Calculated properties

With ωB97M-V/SMD//B3LYP-D4, we obtain for the first transition state in the aqueous cleavage of the Si-Sb bond of Si(OH)3-SbH2 (a cluster model of antimony-doped silicon) by OH⁻ (3 further explicit waters, etchant at 1 mol/L, associative path; at this point: Si-O forms) a Wiberg bond order between the central Si and the leaving Sb of 0.88, an intrinsic atomic orbital (IAO) charge on the Si center of 1.52 e, a leaving-antimony IAO charge of 0.09 e and a WBI of the forming Si–O bond of 0.19.